Relaxed structures from a DFT study of interstitial H near the interface of HfSiO4 on Si(001)

They can include metastable forms and reference structures, such as a clean host or a free molecule. Learned potentials proposed many of the starting structures, and made any amorphous part.

A periodic cell (H5Hf19O88Si123, net moment 1 μB), relaxed in r2SCAN:
235
Lattice="10.8885 0 0 0 10.8885 0 -1.2979 0.0441 32.6726" pbc="T T T"
O 3.696 6.952 0.077
O 9.178 1.44 0.156
Si 4.841 5.816 0.419
Si 5.601 10.229 0.451
Si 2.345 2.878 0.554
Si 7.413 8.655 0.641
Si 10.307 0.377 0.683
Si 7.987 2.458 0.651
Si 2.584 8.006 0.687
H 9.582 4.845 0.807
O 0.734 5.654 0.986
Si 6.378 1.22 1.746
Si 3.756 4.218 1.848
Si 6.423 6.893 1.823
Si 3.805 9.606 1.846
Si 1.005 1.534 1.944
Si 9.157 9.599 1.886
Si 9.033 4.069 1.95
Si 1.189 6.816 2.075
Si 5.096 2.722 3.108
Si 2.397 0.084 3.179
Si 7.738 5.51 3.217
Si 10.51 8.17 3.196
Si 7.807 0.059 3.267
Si 10.551 2.873 3.298
Si 5.07 8.192 3.269
Si 2.502 5.48 3.423
Si 1.034 9.559 4.527
Si 3.743 1.425 4.564
Si 9.188 1.446 4.598
Si 6.429 4.093 4.555
Si 9.144 6.841 4.583
Si 6.455 9.566 4.613
Si 1.04 4.15 4.685
Si 3.806 6.873 4.729
Si 10.563 0.041 5.912
Si 5.093 0.059 5.946
Si 2.39 2.744 5.983
Si 7.824 2.788 5.95
Si 5.145 5.454 6.002
Si 10.531 5.519 5.972
Si 2.375 8.245 5.974
Si 7.815 8.2 5.97
Si 1.025 1.375 7.329
Si 6.47 1.413 7.301
Si 3.749 4.118 7.331
Si 9.188 4.137 7.333
Si 1.01 6.875 7.318
Si 3.744 9.594 7.339
Si 9.203 9.575 7.289
Si 6.493 6.826 7.363
Si 7.834 0.039 8.644
Si 2.388 0.045 8.716
Si -0.335 2.758 8.681
Si 5.127 2.771 8.674
Si 2.382 5.499 8.656
Si 7.853 5.481 8.73
Si -0.338 8.229 8.673
Si 5.106 8.206 8.692
Si 3.783 1.42 10.037
Si 9.171 1.391 10.028
Si 1.051 4.133 10.027
Si 3.729 6.84 10.047
Si 6.498 9.569 10.038
Si 6.468 4.113 10.07
Si 9.216 6.871 10.055
Si 1.023 9.55 10.06
Si -0.358 0.027 11.379
Si 5.144 0.056 11.389
Si 7.809 2.72 11.423
Si 2.451 2.803 11.386
Si -0.297 5.506 11.382
Si 5.1 5.492 11.409
Si 2.38 8.188 11.435
Si 7.847 8.209 11.425
Si 1.066 1.397 12.633
Si 9.207 4.131 12.671
Si 3.793 9.574 12.724
Si 3.792 4.139 12.83
Si 1.033 6.822 12.829
Si 6.459 6.845 12.768
Si 9.195 9.577 12.803
Si 6.451 1.373 12.851
Si -0.265 2.773 13.934
Si 2.404 0.058 14.008
Si 7.815 5.415 14.051
Si 5.136 8.261 14.142
Si 5.118 2.764 14.245
Si 2.433 5.492 14.208
Si -0.356 8.192 14.168
Si 7.816 10.882 14.214
Si 9.286 1.464 15.301
Si 1.026 4.048 15.425
Si 9.058 6.836 15.434
Si 1.118 9.579 15.409
Si 3.638 1.392 15.508
Si 3.828 6.885 15.55
Si 6.571 4.087 15.589
Si 6.496 9.505 15.686
Si -0.161 0.21 16.614
Si -0.527 5.316 16.586
Si 5.593 5.893 16.721
Si 8.332 2.981 16.808
Si 2.712 8.54 16.821
Si 4.875 10.799 16.821
Si 1.989 2.454 16.892
Si 7.298 7.555 16.894
O 9.331 4.223 17.257
O 0.872 1.287 17.378
O 3.826 9.65 17.523
H 9.947 10.355 17.633
O 0.301 6.197 17.67
O 5.347 0.818 18.108
O 8.194 2.056 18.116
H 5.215 5.543 18.112
O 2.057 8.215 18.287
O 2.365 2.982 18.375
O 7.617 7.542 18.505
Hf 0.575 7.165 19.316
O 3.147 0.639 19.626
Si 4.78 0.994 19.608
O -0.312 0.449 19.847
O 9.909 8.564 19.775
Hf 3.189 9.411 19.893
Hf 8.838 1.723 19.966
Hf 1.515 2.094 19.988
O 9.808 5.88 20.011
O 4.151 7.727 20.07
O 5.091 2.443 20.226
O -0.12 3.256 20.15
O 4.333 5.041 20.241
O 7.512 0.383 20.306
O 1.944 6.243 20.316
Hf 8.241 7.287 20.363
O 1.267 9.208 20.355
O 8.32 3.635 20.471
Si -0.232 9.84 20.516
O 5.202 10.531 20.472
Si 9.714 4.386 20.73
Si 3.516 6.366 20.723
Si 4.244 3.617 21.002
O 2.704 3.165 21.096
O 7.603 8.982 21.275
Si 6.623 10.354 21.442
O 7.051 6.221 21.655
O 1.396 0.94 21.896
O 9.34 1.654 22.117
O 3.173 9.744 22.054
O -0.626 9.9 22.079
O 9.974 4.729 22.302
O 3.626 6.571 22.303
O 9.303 7.355 22.353
O 4.916 3.878 22.488
O 5.741 9.233 22.608
Si 2.679 0.282 22.717
O 6.922 0.552 22.66
O 3.86 1.33 22.905
Si 8.029 1.648 23.134
Si 9.674 6.031 23.23
Hf 7.353 7.994 23.197
Hf -0.169 0.385 23.324
Hf 6.564 5.03 23.322
Hf 4.139 8.179 23.328
O 7.328 3.084 23.379
O 5.743 6.95 23.9
O 2.099 7.97 24.04
O 8.258 5.887 24.055
O 1.871 10.889 24.109
Hf 4.624 2.652 24.175
O 0.053 6.178 24.198
O 8.917 0.972 24.361
O 7.856 9.117 24.669
Si 1.361 6.793 24.901
O 5.709 1.275 25.018
O -0.208 9.999 24.957
O 5.651 4.368 25.157
O 2.456 5.633 25.221
O 3.994 9.209 25.166
O 3.061 3.083 25.297
Hf 1.766 9.414 25.73
Hf 8.889 10.287 25.806
Si 2.574 4.343 26.197
O 0.989 7.657 26.221
Si 5.947 1.073 26.579
Si 4.554 9.265 26.69
O 7.472 0.621 26.92
O 1.121 4.193 26.925
O -1.029 1.148 26.957
O 5.696 8.175 27.056
O 5.058 10.737 27.095
Hf 5.77 4.41 27.192
O 1.223 10.594 27.237
O 5.726 2.478 27.309
O 3.652 4.554 27.422
O 9.03 9.136 27.409
O 3.191 9.076 27.527
O 7.69 4.748 27.687
Si 0.228 0.746 27.835
O 1.156 1.976 28.423
O 5.229 6.131 28.612
Si 5.842 7.638 28.607
Hf 8.424 1.079 28.68
O 9.606 3.213 28.84
Hf 0.656 4.054 28.778
Si 8.705 4.613 28.938
Si 8.51 8.868 28.909
O -0.844 5.615 29.03
O 7.421 7.653 28.99
O 3.558 0.83 29.1
O -0.582 0.279 29.196
O 1.758 5.731 29.428
O 7.852 10.244 29.448
O 5.328 3.792 29.529
Si 2.323 1.671 29.619
O 4.951 8.552 29.581
Hf 3.748 5.011 29.674
Hf 3.397 9.762 29.66
O 7.245 2.061 29.842
O -1.072 8.495 29.849
O 2.453 3.288 29.898
O 1.651 8.767 29.906
Hf 0.399 7.053 30.186
O 7.776 4.569 30.278
Si 6.618 3.409 30.437
O 1.565 0.654 30.64
Hf 0.169 10.085 30.773
O 3.968 5.407 31.57
O 3.847 10.229 31.563
H 6.528 8.283 31.945
O 6.148 3.255 31.97
O 0.208 3.768 32.045
O 0.377 8.368 32.014
O -1.086 10.793 32.045
Si -0.49 5.292 32.076
H 1.997 2.015 32.537

A periodic cell (H5Hf19O88Si123, charge +1), relaxed in r2SCAN:
235
Lattice="10.8885 0 0 0 10.8885 0 -1.2979 0.0441 32.6726" pbc="T T T"
O 9.239 1.433 0.15
O 1.242 3.95 0.064
Si 4.721 5.788 0.337
Si 0.292 5.239 0.446
Si 5.614 10.292 0.411
Si 7.494 8.768 0.523
Si 8.101 2.508 0.627
Si 10.368 0.37 0.674
Si 2.313 2.889 0.736
Si 2.499 7.943 0.692
Si 6.243 7.138 1.574
Si 9.404 4.132 1.726
Si 6.485 1.253 1.765
Si 3.842 9.528 1.825
Si 3.865 4.173 1.895
Si 9.215 9.594 1.883
Si 1.073 1.414 2.031
Si 1.108 6.736 2.068
H 7.162 5.973 2.156
Si 5.199 2.692 3.144
Si 10.573 8.184 3.22
Si 2.482 10.882 3.218
Si 7.867 0.039 3.274
Si 10.626 2.818 3.312
Si 8.118 5.28 3.307
Si 5.11 8.206 3.316
Si 2.519 5.437 3.378
Si 3.817 1.386 4.575
Si 9.245 1.415 4.611
Si 6.551 4.035 4.561
Si 9.243 6.862 4.624
Si 1.101 9.528 4.573
Si 6.527 9.557 4.635
Si 1.107 4.106 4.692
Si 3.837 6.819 4.7
Si 10.633 0.027 5.929
Si 5.158 0.034 5.97
Si 2.462 2.708 5.99
Si 7.908 2.74 5.994
Si 5.231 5.437 5.967
Si 10.612 5.482 5.991
Si 2.443 8.197 5.991
Si 7.863 8.18 5.995
Si 1.088 1.359 7.346
Si 6.527 1.383 7.33
Si 3.835 4.09 7.314
Si 1.08 6.843 7.341
Si 3.802 9.564 7.35
Si 9.269 9.555 7.298
Si 9.255 4.117 7.355
Si 6.541 6.802 7.372
Si 2.443 0.018 8.726
Si -0.27 2.738 8.7
Si 5.185 2.749 8.687
Si 2.459 5.463 8.656
Si 7.905 5.458 8.738
Si -0.278 8.203 8.683
Si 5.159 8.182 8.705
Si 7.897 10.899 8.661
Si 3.835 1.399 10.044
Si 9.226 1.371 10.04
Si 1.118 4.112 10.035
Si 6.552 9.545 10.049
Si 6.521 4.093 10.082
Si 3.782 6.817 10.057
Si 9.267 6.851 10.061
Si 1.075 9.529 10.071
Si 5.194 0.035 11.395
Si 7.859 2.699 11.431
Si 2.505 2.779 11.396
Si -0.241 5.487 11.382
Si 5.15 5.472 11.419
Si 2.429 8.165 11.442
Si 7.897 8.187 11.434
Si -0.308 10.893 11.388
Si 1.112 1.379 12.638
Si 9.255 4.115 12.671
Si 3.838 9.556 12.728
Si 3.838 4.122 12.837
Si 1.077 6.805 12.835
Si 6.502 6.831 12.777
Si 9.239 9.558 12.811
Si 6.495 1.354 12.857
Si -0.222 2.756 13.935
Si 2.447 0.041 14.011
Si 7.86 5.4 14.051
Si 5.159 2.745 14.249
Si 2.475 5.475 14.213
Si -0.315 8.173 14.174
Si 5.174 8.245 14.15
Si 7.856 10.864 14.219
Si 9.323 1.451 15.299
Si 1.058 4.038 15.424
Si 9.091 6.823 15.439
Si 1.155 9.567 15.408
Si 3.671 1.381 15.511
Si 6.608 4.076 15.582
Si 3.86 6.872 15.558
Si 6.526 9.497 15.691
Si -0.126 0.196 16.614
Si -0.495 5.303 16.591
Si 5.627 5.875 16.721
Si 8.361 2.969 16.798
Si 2.737 8.527 16.829
Si 4.899 10.79 16.829
Si 2.015 2.447 16.893
Si 7.322 7.546 16.889
O 9.365 4.203 17.254
O 0.903 1.275 17.378
O 3.851 9.639 17.522
H 9.981 10.333 17.626
O 0.327 6.186 17.674
O 5.353 0.821 18.112
O 8.196 2.038 18.096
H 5.256 5.519 18.112
O 2.066 8.215 18.287
O 2.375 2.991 18.371
O 7.623 7.545 18.5
Hf 0.568 7.174 19.317
O 3.135 0.646 19.613
Si 4.768 1.003 19.605
O -0.332 0.458 19.835
O 9.895 8.57 19.771
Hf 3.18 9.421 19.898
Hf 8.819 1.727 19.957
Hf 1.5 2.101 19.975
O 9.797 5.892 20.003
O -0.132 3.265 20.141
O 4.142 7.738 20.09
O 5.074 2.452 20.223
O 4.314 5.052 20.239
O 7.49 0.393 20.302
O 1.928 6.26 20.33
O 1.251 9.221 20.341
O 8.305 3.644 20.443
Hf 8.23 7.298 20.365
Si -0.248 9.85 20.506
O 5.181 10.54 20.473
Si 9.697 4.394 20.715
Si 3.501 6.375 20.733
Si 4.222 3.625 20.995
O 2.683 3.172 21.089
O 7.579 8.992 21.273
Si 6.601 10.366 21.44
O 7.027 6.231 21.651
O 1.368 0.952 21.882
O 9.314 1.668 22.107
O 3.148 9.76 22.053
O -0.647 9.911 22.069
O 9.94 4.734 22.291
O 3.61 6.572 22.315
O 9.278 7.364 22.348
O 4.886 3.887 22.486
O 5.715 9.246 22.608
Si 2.646 0.296 22.709
O 6.892 0.572 22.654
O 3.822 1.347 22.91
Si 7.997 1.673 23.12
Si 9.643 6.036 23.22
Hf 7.327 8.006 23.194
Hf -0.204 0.406 23.307
Hf 6.536 5.047 23.308
Hf 4.113 8.192 23.324
O 7.311 3.114 23.363
O 5.72 6.967 23.902
O 2.054 8 24.011
O 8.23 5.901 24.051
O 1.831 10.908 24.099
Hf 4.564 2.681 24.172
O 0.026 6.18 24.186
O 8.882 0.998 24.35
O 7.815 9.141 24.664
Si 1.328 6.819 24.872
O 5.674 1.323 25.011
O -0.252 10.024 24.951
O 5.608 4.389 25.156
O 2.438 5.671 25.198
O 3.941 9.21 25.17
O 3.004 3.112 25.309
Hf 1.711 9.437 25.707
Hf 8.84 10.322 25.787
Si 2.519 4.388 26.181
O 0.957 7.676 26.199
Si 5.896 1.109 26.572
Si 4.511 9.285 26.688
O 7.423 0.664 26.92
O 9.81 1.186 26.937
O 1.06 4.279 26.909
O 5.651 8.2 27.071
O 5.019 10.758 27.069
Hf 5.715 4.434 27.175
O 1.179 10.611 27.23
O 5.644 2.507 27.312
O 3.58 4.602 27.427
O 8.967 9.173 27.398
O 3.156 9.101 27.544
O 7.622 4.742 27.722
Si 0.186 0.78 27.801
O 1.116 2.018 28.371
O 5.177 6.151 28.613
Si 5.788 7.661 28.618
Hf 8.383 1.107 28.668
Hf 0.584 4.101 28.751
O 9.554 3.226 28.87
Si 8.46 8.895 28.895
O 3.522 0.843 29.05
Si 8.637 4.622 28.974
O 7.37 7.684 29.006
O -0.929 5.63 29.057
O -0.615 0.32 29.172
O 7.831 10.272 29.465
Si 2.292 1.699 29.552
O 5.241 3.814 29.558
Hf 3.667 5.042 29.631
O 1.611 5.725 29.606
O 4.89 8.558 29.604
Hf 3.329 9.771 29.63
O 7.174 2.081 29.813
O -1.093 8.511 29.808
O 2.39 3.313 29.867
O 1.601 8.764 29.945
O 7.717 4.573 30.321
Si 6.547 3.418 30.429
Hf 0.181 7.024 30.378
O 1.555 0.68 30.59
Hf 0.172 10.114 30.711
O 3.943 5.4 31.54
O 3.832 10.293 31.547
O -0.948 6.109 31.724
H 6.6 8.386 31.832
O 6.127 3.233 31.979
O -1.048 10.833 32.023
O 0.335 8.474 32.067
H 1.726 2.227 32.324
O 2.149 6.82 32.65

A periodic cell (H5Hf19O88Si123, charge +1), relaxed in r2SCAN:
235
Lattice="10.8885 0 0 0 10.8885 0 -1.2979 0.0441 32.6726" pbc="T T T"
O 3.523 6.786 0.025
O 9.225 1.388 0.118
O 1.179 3.936 0.062
Si 0.244 5.24 0.422
Si 4.765 5.755 0.373
Si 5.623 10.225 0.421
Si 8.088 2.462 0.594
Si 7.446 8.634 0.59
Si 10.351 0.333 0.671
Si 2.256 2.874 0.723
Si 2.524 7.924 0.695
Si 6.472 1.216 1.748
Si 9.344 4.137 1.678
Si 6.375 6.878 1.71
Si 3.843 9.51 1.837
Si 3.825 4.138 1.874
Si 9.18 9.565 1.872
Si 1.028 1.412 2.037
Si 1.101 6.717 2.051
Si 7.661 5.262 2.849
Si 5.161 2.657 3.118
Si 10.615 8.225 3.195
Si 2.477 10.891 3.207
Si 7.857 0.027 3.269
Si 10.573 2.845 3.293
Si 5.125 8.143 3.277
Si 2.511 5.426 3.371
H 8.416 6.276 3.828
Si 6.506 4.032 4.512
Si 3.8 1.377 4.575
Si 9.225 1.42 4.599
Si 6.506 9.536 4.608
Si 1.113 9.554 4.581
Si 1.091 4.101 4.672
Si 3.82 6.825 4.69
Si 9.425 7.051 4.81
Si 10.624 0.048 5.923
Si 5.213 5.438 5.944
Si 5.152 0.025 5.957
Si 2.449 2.714 5.982
Si 7.884 2.763 5.954
Si 10.637 5.463 6.029
Si 2.44 8.203 5.991
Si 7.847 8.239 6.044
Si 1.082 1.367 7.346
Si 6.519 1.397 7.306
Si 3.826 4.098 7.306
Si 3.799 9.566 7.35
Si 9.274 9.6 7.329
Si 9.229 4.114 7.351
Si 6.533 6.793 7.364
Si 1.09 6.858 7.362
Si 2.438 0.022 8.724
Si 7.884 0.045 8.671
Si -0.281 2.745 8.695
Si 5.175 2.752 8.675
Si 2.465 5.47 8.665
Si 7.895 5.462 8.741
Si -0.283 8.215 8.692
Si 5.157 8.184 8.701
Si 3.829 1.405 10.041
Si 1.109 4.12 10.031
Si 6.547 9.555 10.044
Si 9.221 1.388 10.05
Si 6.51 4.095 10.079
Si 3.784 6.825 10.063
Si 9.258 6.858 10.062
Si 1.073 9.538 10.076
Si 5.187 0.041 11.393
Si 7.851 2.712 11.437
Si 2.497 2.785 11.392
Si -0.247 5.494 11.382
Si 5.147 5.476 11.422
Si 2.426 8.172 11.445
Si 7.89 8.197 11.433
Si -0.314 10.902 11.391
Si 1.107 1.386 12.639
Si 9.25 4.125 12.675
Si 3.834 9.563 12.73
Si 3.83 4.127 12.836
Si 1.072 6.811 12.836
Si 6.499 6.837 12.777
Si 9.234 9.564 12.811
Si 6.489 1.359 12.857
Si -0.227 2.762 13.935
Si 2.442 0.048 14.012
Si 7.856 5.408 14.054
Si 5.152 2.75 14.249
Si 2.469 5.479 14.214
Si -0.32 8.179 14.174
Si 5.17 8.25 14.151
Si 7.85 10.869 14.219
Si 9.318 1.456 15.298
Si 1.054 4.042 15.426
Si 9.088 6.83 15.441
Si 1.151 9.571 15.408
Si 3.667 1.386 15.513
Si 6.603 4.08 15.582
Si 3.856 6.876 15.557
Si 6.523 9.501 15.692
Si -0.132 0.2 16.612
Si -0.499 5.308 16.592
Si 5.622 5.88 16.721
Si 8.357 2.972 16.8
Si 2.734 8.531 16.829
Si 4.896 10.793 16.829
Si 2.011 2.45 16.894
Si 7.319 7.55 16.892
O 9.359 4.209 17.253
O 0.897 1.279 17.374
O 3.849 9.641 17.519
H 9.975 10.338 17.623
O 0.325 6.19 17.672
O 5.353 0.822 18.112
O 8.198 2.039 18.096
H 5.249 5.523 18.112
O 2.063 8.218 18.287
O 2.374 2.99 18.373
O 7.622 7.545 18.501
Hf 0.57 7.173 19.318
O 3.137 0.644 19.614
Si 4.77 1.001 19.606
O -0.328 0.454 19.836
O 9.896 8.568 19.771
Hf 3.182 9.419 19.903
Hf 8.823 1.724 19.958
Hf 1.503 2.101 19.981
O 9.8 5.889 20.002
O -0.13 3.263 20.142
O 4.143 7.735 20.083
O 5.077 2.45 20.225
O 4.319 5.049 20.239
O 7.493 0.389 20.3
O 1.932 6.255 20.324
O 1.253 9.215 20.346
O 8.308 3.641 20.442
Hf 8.231 7.293 20.366
Si -0.246 9.846 20.509
O 5.184 10.538 20.472
Si 9.699 4.391 20.716
Si 3.505 6.372 20.729
Si 4.227 3.623 20.998
O 2.687 3.172 21.092
O 7.583 8.989 21.273
Si 6.605 10.363 21.44
O 7.03 6.227 21.652
O 1.373 0.949 21.884
O 9.319 1.665 22.105
O 3.153 9.757 22.053
O -0.644 9.909 22.071
O 9.942 4.731 22.291
O 3.612 6.571 22.31
O 9.281 7.361 22.347
O 4.89 3.884 22.489
O 5.719 9.243 22.607
Si 2.652 0.294 22.711
O 6.898 0.568 22.653
O 3.827 1.346 22.908
Si 8.003 1.669 23.12
Si 9.647 6.034 23.22
Hf 7.33 8.002 23.194
Hf -0.197 0.402 23.31
Hf 6.54 5.042 23.313
Hf 4.118 8.187 23.324
O 7.317 3.109 23.366
O 5.722 6.963 23.901
O 2.061 7.993 24.013
O 8.234 5.9 24.051
O 1.839 10.904 24.101
Hf 4.569 2.676 24.177
O 0.029 6.178 24.184
O 8.89 0.995 24.35
O 7.822 9.137 24.662
Si 1.332 6.813 24.874
O 5.675 1.308 25.006
O -0.244 10.019 24.952
O 5.611 4.384 25.157
O 2.438 5.662 25.199
O 3.95 9.204 25.168
O 3.007 3.106 25.311
Hf 1.723 9.429 25.71
Hf 8.848 10.318 25.785
Si 2.521 4.381 26.184
O 0.961 7.671 26.2
Si 5.902 1.099 26.568
Si 4.521 9.271 26.686
O 7.433 0.667 26.913
O -1.063 1.174 26.94
O 1.061 4.267 26.911
O 5.656 8.178 27.064
O 5.039 10.739 27.07
Hf 5.712 4.423 27.183
O 1.192 10.601 27.233
O 5.632 2.496 27.3
O 3.58 4.599 27.431
O 8.972 9.171 27.398
O 3.163 9.091 27.538
O 7.623 4.722 27.725
Si 0.199 0.768 27.807
O 1.13 2.005 28.376
O 5.181 6.142 28.622
Si 5.795 7.65 28.615
Hf 8.395 1.094 28.663
Hf 0.592 4.085 28.753
O 9.561 3.209 28.874
Si 8.463 8.889 28.894
Si 8.641 4.603 28.974
O 7.378 7.674 29
O 3.542 0.835 29.053
O -0.926 5.613 29.051
O -0.602 0.311 29.18
O 5.243 3.804 29.538
O 7.836 10.264 29.466
Si 2.31 1.687 29.555
Hf 3.671 5.036 29.647
O 1.614 5.711 29.611
O 4.901 8.555 29.594
Hf 3.338 9.762 29.632
O 7.172 2.069 29.787
O -1.089 8.507 29.805
O 2.4 3.301 29.873
O 1.604 8.751 29.925
O 7.718 4.552 30.322
Si 6.543 3.4 30.411
Hf 0.181 7.016 30.361
O 1.578 0.656 30.587
Hf 0.188 10.097 30.713
O 3.953 5.375 31.554
O 3.843 10.246 31.554
O -0.959 6.113 31.706
H 6.589 8.278 31.9
O 6.105 3.189 31.952
O -1.026 10.793 32.045
O 0.373 8.438 32.054
H 1.651 2.212 32.301

A periodic cell (H5Hf19O88Si123, charge +1), relaxed in r2SCAN:
235
Lattice="10.8885 0 0 0 10.8885 0 -1.2979 0.0441 32.6726" pbc="T T T"
O 1.127 3.896 0.132
O 3.581 6.8 0.075
O 9.218 1.421 0.156
Si 0.47 5.351 0.348
Si 4.815 5.752 0.411
Si 5.579 10.195 0.419
Si 8.021 2.43 0.617
Si 7.402 8.62 0.608
Si 10.322 0.328 0.682
Si 2.554 7.94 0.684
Si 2.253 2.848 0.767
H 9.797 4.849 0.787
Si 6.404 1.188 1.746
Si 6.412 6.858 1.792
Si 3.825 4.134 1.885
Si 3.818 9.513 1.865
Si 9.149 9.555 1.864
Si 9.083 3.987 2.007
Si 1.013 1.374 2.051
Si 1.103 6.77 2.07
Si 5.148 2.662 3.147
Si 7.779 5.511 3.188
Si 10.502 8.17 3.222
Si 2.438 10.86 3.243
Si 7.817 0.01 3.263
Si 5.098 8.137 3.288
Si 10.599 2.788 3.361
Si 2.485 5.411 3.37
Si 6.485 4.049 4.547
Si 3.772 1.369 4.586
Si 9.172 1.388 4.625
Si 9.165 6.814 4.598
Si 1.045 9.503 4.578
Si 6.471 9.523 4.625
Si 1.068 4.111 4.711
Si 3.787 6.816 4.699
Si 10.579 0.008 5.934
Si 5.116 0.012 5.967
Si 2.42 2.699 5.997
Si 7.841 2.751 5.976
Si 5.159 5.417 5.972
Si 10.547 5.48 5.984
Si 2.389 8.18 5.995
Si 7.83 8.168 5.983
Si 1.041 1.345 7.343
Si 6.483 1.376 7.319
Si 3.782 4.079 7.331
Si 9.207 4.102 7.348
Si 1.024 6.828 7.34
Si 3.757 9.548 7.348
Si 9.217 9.54 7.305
Si 6.495 6.79 7.356
Si -0.316 2.728 8.695
Si 5.143 2.736 8.686
Si 7.859 5.45 8.729
Si 2.407 5.456 8.661
Si -0.322 8.194 8.685
Si 5.12 8.169 8.699
Si 2.402 10.896 8.722
Si 7.851 10.895 8.658
Si 3.793 1.389 10.044
Si 9.185 1.362 10.037
Si 1.071 4.101 10.036
Si 6.51 9.538 10.044
Si 6.481 4.084 10.077
Si 3.742 6.808 10.053
Si 9.223 6.841 10.058
Si 1.036 9.521 10.069
Si 5.156 0.028 11.393
Si 7.822 2.695 11.428
Si 2.466 2.773 11.394
Si -0.283 5.481 11.382
Si 5.114 5.465 11.415
Si 2.393 8.16 11.439
Si 7.859 8.183 11.431
Si -0.344 10.889 11.385
Si 1.076 1.373 12.638
Si 9.218 4.109 12.671
Si 3.803 9.55 12.726
Si 3.804 4.117 12.833
Si 1.042 6.8 12.831
Si 6.468 6.824 12.773
Si 9.206 9.553 12.807
Si 6.462 1.35 12.852
Si -0.254 2.753 13.934
Si 2.416 0.038 14.009
Si 7.829 5.397 14.05
Si 5.145 8.242 14.145
Si 5.13 2.745 14.245
Si 2.445 5.474 14.209
Si -0.345 8.172 14.17
Si 7.827 10.863 14.215
Si 9.293 1.449 15.3
Si 1.031 4.037 15.42
Si 9.065 6.821 15.434
Si 1.126 9.564 15.407
Si 3.646 1.379 15.504
Si 6.579 4.075 15.583
Si 3.835 6.87 15.554
Si 6.501 9.493 15.684
Si -0.151 0.197 16.613
Si -0.517 5.307 16.588
Si 5.602 5.877 16.721
Si 8.338 2.973 16.799
Si 2.719 8.531 16.822
Si 4.881 10.793 16.82
Si 1.994 2.446 16.884
Si 7.301 7.546 16.887
O 9.341 4.209 17.252
O 0.882 1.277 17.37
O 3.832 9.645 17.52
H 9.959 10.341 17.632
O 0.31 6.189 17.67
O 5.348 0.822 18.101
O 8.185 2.048 18.103
H 5.229 5.524 18.112
O 2.057 8.217 18.284
O 2.365 2.99 18.361
O 7.617 7.548 18.497
Hf 0.57 7.174 19.312
O 3.142 0.654 19.614
Si 4.775 1.009 19.598
O -0.322 0.466 19.837
O 9.903 8.577 19.769
Hf 3.182 9.427 19.885
Hf 8.83 1.738 19.955
Hf 1.509 2.111 19.975
O 9.8 5.897 20.004
O -0.127 3.272 20.141
O 4.145 7.746 20.078
O 5.084 2.461 20.211
O 4.324 5.063 20.23
O 7.505 0.4 20.301
O 1.934 6.261 20.323
O 1.26 9.227 20.344
Hf 8.238 7.306 20.357
O 8.312 3.651 20.455
Si -0.239 9.856 20.506
O 5.194 10.549 20.467
Si 9.705 4.4 20.72
Si 3.507 6.383 20.724
Si 4.237 3.635 20.986
O 2.698 3.182 21.083
O 7.596 9.001 21.269
Si 6.614 10.373 21.434
O 7.042 6.242 21.65
O 1.385 0.964 21.883
O 3.164 9.768 22.047
O 9.326 1.679 22.107
O -0.634 9.922 22.07
O 9.959 4.743 22.294
O 3.619 6.583 22.305
O 9.295 7.374 22.348
O 4.908 3.901 22.473
O 5.732 9.252 22.601
Si 2.667 0.305 22.705
O 6.907 0.574 22.653
O 3.848 1.353 22.899
Si 8.01 1.677 23.119
Si 9.665 6.047 23.221
Hf 7.346 8.016 23.189
Hf -0.183 0.419 23.303
Hf 6.553 5.062 23.304
Hf 4.129 8.202 23.313
O 7.302 3.106 23.372
O 5.737 6.974 23.894
O 8.25 5.905 24.049
O 2.077 8.014 24.016
O 1.855 0.032 24.096
Hf 4.618 2.678 24.154
O 0.051 6.192 24.185
O 8.901 1.008 24.349
O 7.839 9.148 24.662
Si 1.354 6.829 24.877
O 5.694 1.308 25.018
O -0.226 10.038 24.951
O 5.64 4.399 25.157
O 2.475 5.69 25.197
O 3.976 9.236 25.154
O 3.059 3.127 25.286
Hf 1.739 9.45 25.703
Hf 8.865 10.333 25.779
Si 2.572 4.396 26.165
O 0.981 7.687 26.202
Si 5.926 1.111 26.579
Si 4.543 9.292 26.671
O 7.458 0.677 26.915
O -1.041 1.205 26.936
O 1.103 4.269 26.874
O 5.677 8.197 27.048
O 5.058 10.756 27.089
Hf 5.749 4.439 27.173
O 1.215 10.631 27.228
O 5.685 2.511 27.318
O 3.621 4.6 27.425
O 8.998 9.192 27.395
O 3.182 9.108 27.518
O 7.659 4.762 27.71
Si 0.223 0.799 27.801
O 1.157 2.034 28.373
O 5.211 6.165 28.616
Si 5.819 7.675 28.601
Hf 8.421 1.133 28.657
Hf 0.64 4.124 28.717
O 9.611 3.266 28.853
Si 8.695 4.661 28.944
Si 8.479 8.928 28.888
O -0.868 5.674 28.981
O 7.399 7.709 28.995
O 3.557 0.868 29.073
O -0.582 0.347 29.176
O 1.692 5.761 29.532
O 7.849 10.305 29.452
Si 2.321 1.722 29.567
O 5.308 3.835 29.559
O 4.923 8.585 29.576
Hf 3.361 9.789 29.603
Hf 3.726 5.051 29.658
O 7.248 2.118 29.83
O -1.076 8.556 29.805
O 2.424 3.336 29.878
O 1.604 8.8 29.851
Hf 0.287 7.103 30.229
O 7.788 4.617 30.308
Si 6.62 3.459 30.43
O 1.574 0.708 30.603
Hf 0.193 10.147 30.728
O 3.797 10.221 31.549
O 3.974 5.391 31.57
O -0.75 6.113 31.607
H 6.532 8.245 31.918
O 6.185 3.278 31.98
O 0.458 8.463 32.011
O -1.056 10.802 32.041
H 1.622 2.209 32.316
